DFT results

crystal; symmetry; method; result
AuSH; Aem2, no. 39; r2SCAN + SOC; "valence-band spin-splitting energy 0.00 meV; valence-band spin-splitting coefficient α 0.13 eV Å; spin-splitting energy ΔE (CB) 150 meV; conduction-band spin-splitting coefficient α 1.2 eV Å"
CeBeSc2N4; Cmcm; r2SCAN + SOC; "valence-band spin-splitting energy 0.00 meV; valence-band spin-splitting coefficient α 0.00 eV Å; spin-splitting energy ΔE (CB) 0.00 meV; conduction-band spin-splitting coefficient α 0.00 eV Å"
CuHg2BS4; I-4; r2SCAN + SOC; "valence-band spin-splitting energy 1 meV; valence-band spin-splitting coefficient α 0.10 eV Å; spin-splitting energy ΔE (CB) 0.00 meV"
ordered Cs0.5K0.5I0.5Br0.5; R3m, no. 160; r2SCAN + SOC; "valence-band spin-splitting energy 0.00 meV; spin-splitting energy ΔE (CB) 0.00 meV"